Simulation summary

Formula  Space group  Case  Functional  Remark  Result  experimental value
CuIn2AsS2  I-4m2, tetragonal  (101) surface, outermost layer Cu, subsurface S  DFT (r2SCAN)  -  electron work function 4.32 eV  -
ZnZrNb2O8  P2  F on O's site, site 2e at 0.28 0.8 0.81  r2SCAN with HSE06 band edges  -  full width at half maximum of the emission band at 300 K for hole capture at charge 0 0.66 eV  -
CdZnS2  Pna21, orthorhombic  aluminum at the zinc position, in the growth that favours it most  r2SCAN with HSE06 band edges  -  E_form at the VBM (q = +1) -1.96 eV; E_form at the VBM (q = 0) 0.70 eV  -
Mg3Nb2O8  Cmce  Sm on Mg's site, site 8e at 0.25 0.13 0.25, in the growth that favours it most  r2SCAN with HSE06 band edges  further charges may be stable  midgap formation energy 1.28 eV  -
CuAu2F8  P21/c  (010) surface, ending in F over Au, from the bulk band edges  hybrid DFT (HSE06)  -  CBM depth below vacuum 7.23 eV  -
TiSi2-type TiGe2  -  Ge(i) migration, path: the easiest  r2SCAN on a learned potential's paths  -  migration energy 0.02 eV  -
HgCd2SeS2  Cmc21, orthorhombic  hydrogen interstitial defect, in the growth that favours it most  r2SCAN+rVV10 with HSE06 band edges  -  midgap formation energy 1.02 eV  -
Ni2AsSe2  P63/mmc, hexagonal  -  r2SCAN+rVV10  -  energy per unit area required to peel a layer from the bulk 31.2 meV Å⁻²; energy per atom required to isolate a layer from the bulk 70 meV atom⁻¹; monolayer density of states at the Fermi level 0.46 per eV per atom; monolayer WF 5.36 eV; monolayer thickness t (top to bottom atomic plane) 4.84 Å  -
Y2Te3  R-3m, rhombohedral  iodine at the tellurium position, site 6c at 0 0 0.22, in the growth that favours it most  r2SCAN+rVV10 with HSE06 band edges  further charges may be stable  E_form at the VBM (q = +1) -0.50 eV; E_form at the VBM (q = 0) 0.98 eV  -
Ca2B2O5  P21/c  (10-4) surface, ending in O over 2 O  DFT (r2SCAN)  -  vertical relaxation of surface oxygen (negative towards the centre of the slab) -0.08 Å  -
Cu3GaAl2Se6  C2, monoclinic  aluminum vacancy, site 2a at 0 0.5 0  r2SCAN with HSE06 band edges  further charges may be stable  charge-state transition level (−2/−3) referenced to the VBM 0.85 eV; charge-state transition level (−2/−3) under the CBM 1.07 eV  -
NaCN phase III  -  (101) surface, outermost layer CN, subsurface Na, from the bulk band edges  hybrid DFT (HSE06)  -  CBM depth below vacuum 0.96 eV  -
BaMgMnF7  P21/c, monoclinic  (010) surface, outermost layer 2 F, subsurface BaF  r2SCAN+U  -  magnetic moment within the atomic spheres of the uppermost Mn atoms 3.21 μ_B  -
KNd2CuS4  Cmcm  (100) surface, ending in KNd2CuS4 over KNd2CuS4, from the bulk band edges  hybrid DFT (HSE06)  4f levels left out  ionisation energy 5.01 eV  -
MgP2  P43212, tetragonal  phosphorus vacancy, site 8b at 0.02 0.02 0.63  DD-RSH-CAM  -  charge-state transition level (+1/0) referenced to the VBM 1.39 eV; charge-state transition level (+1/0) under the CBM 1.02 eV; charge-state transition level (0/−1) referenced to the VBM 1.47 eV; charge-state transition level (0/−1) under the CBM 0.94 eV  -
Zn2SnSiP4  I-4, tetragonal  silicon vacancy  r2SCAN with HSE06 band edges  further charges may be stable  charge-state transition level (+2/+1) referenced to the VBM 0.10 eV; charge-state transition level (+2/+1) under the CBM 1.84 eV; charge-state transition level (+1/0) referenced to the VBM 0.43 eV; charge-state transition level (+1/0) under the CBM 1.52 eV; charge-state transition level (0/−2) referenced to the VBM 1.94 eV; charge-state transition level (0/−2) under the CBM 0.01 eV  -
Te  C2/m, monoclinic  (100) surface, outermost layer Te, subsurface Te and Te  r2SCAN+rVV10  -  electron work function 4.58 eV  Te (P3121): work function = 4.73 eV (approximate, photoelectric threshold)
rutile GeO2  P42/mnm, tetragonal  sulfur at the oxygen position  DD-RSH-CAM  -  charge-state transition level (+2/+1) referenced to the VBM 2.01 eV; charge-state transition level (+2/+1) under the CBM 3.19 eV; charge-state transition level (+1/0) referenced to the VBM 2.27 eV; charge-state transition level (+1/0) under the CBM 2.93 eV  -
Y6MnSi2S14  P3, trigonal  (10-10) surface, outermost layer S, subsurface S and Y, from the bulk band edges  DFT (r2SCAN)  -  ionisation energy 5.58 eV  -
Ta2PtSe7  C2/m, monoclinic  (100) surface, outermost layer Se, subsurface Se and Se  r2SCAN+rVV10  -  surface energy per unit area 0.19 J/m^2  -
Y2Co2Cu  Immm  (001) surface, ending in Y over Co2Cu  DFT (r2SCAN)  -  vertical relaxation of surface yttrium (negative towards the centre of the slab) -0.09 Å  -
ZrRuRhAl  F-43m  (100) surface, ending in half a plane of RuRh over ZrAl  DFT (r2SCAN)  -  surface energy per unit area 2.51 J/m^2  -
BaSn2S4  Pnma  (101) surface, ending in half a plane of Sn over 2 S, from the bulk band edges  hybrid DFT (HSE06)  -  ionisation energy 5.09 eV  -
Pd0.254Ag0.746  Fm-3m  random alloy  DFT (r2SCAN)  -  mean separation between nearest-neighbor palladium atoms 2.85 Å; mean separation between nearest-neighbor palladium and silver atoms 2.85 Å; mean separation between nearest-neighbor silver atoms 2.87 Å  -
Rb2Na3ReO6  C2/m, monoclinic  hydrogen interstitial defect  r2SCAN with HSE06 band edges  further charges may be stable  no-phonon line energy for hole trapping by the defect in charge state 0 2.14 eV; reorganisation energy λ for hole capture by a centre of charge 0 1.01 eV; avg. phonon energy (h⁺ capture at q = 0) 73 meV; lower bound on the Huang–Rhys factor S for hole capture in charge state 0 13.9; classical NMP hole-capture barrier (initial charge state 0) 0.31 eV; peak emission energy Eem for hole capture at charge 0 (if radiative) 1.12 eV  -
HfZrO4  Pc  Y on Zr's site next to interstitial H, an ordered alloy  PBE0  -  pair binding energy for (Y(Zr)-H(i))[+1] from Y(Zr)[0] + H(i)[+1] (energy cost of separating the pair) 0.10 eV; pair binding energy for (Y(Zr)-H(i))[0] from Y(Zr)[−1] + H(i)[+1] (energy cost of separating the pair) 0.21 eV; pair binding energy for (Y(Zr)-H(i))[−2] from Y(Zr)[−1] + H(i)[−1] (energy cost of separating the pair) 0.17 eV  -
Sr3ZnPdO6  R-3c, rhombohedral  zinc vacancy, in the growth that favours it most  r2SCAN with HSE06 band edges  -  midgap formation energy 1.50 eV  -
4H-SiC  P63mc, hexagonal  defect pair of arsenic at the silicon position and a silicon-on-carbon antisite defect  DFT (r2SCAN)  As_Si–Si_C(+1) can rearrange into a lower defect; As_Si–Si_C can rearrange into a lower defect  charge-state transition level (+1/−1) referenced to the VBM 2.65 eV  -
Ag2InAlO4  P-3m1, trigonal  magnesium at the indium position  r2SCAN with HSE06 band edges  -  number of unpaired electrons in the 0 charge state 1; number of unpaired electrons in the -1 charge state 0.00  -
PdSe2O5  C2/c  O vacancy, site 8f at 0.13 0.23 0.13, in equilibrium with the phases into which the crystal would decompose  r2SCAN+rVV10 with HSE06 band edges  further charges may be stable  E_form at the VBM (q = 0) 0.65 eV  -
C3H12NNaO8P2  P-1, triclinic  sulfur at the oxygen position, site 2i at 0.36 0.3 0.97  r2SCAN+rVV10 with HSE06 band edges  -  charge-state transition level (+1/0) referenced to the VBM 1.36 eV; charge-state transition level (+1/0) under the CBM 5.32 eV  -
GaAs  -  zinc–vacancy pair moving on the gallium sublattice, net charge -4  RPA+ on r2SCAN's orbitals  The guest and the vacancy have formal charges of one sign, so they may repel, and be kept together only by the definition; this method missed its lab check  migration energy Em for 3D transport 2.01 eV  -